First-principles data

Task: estimate the r2SCAN result for the VWB2 (110) surface (I41md).
Answer: WF 4.68 eV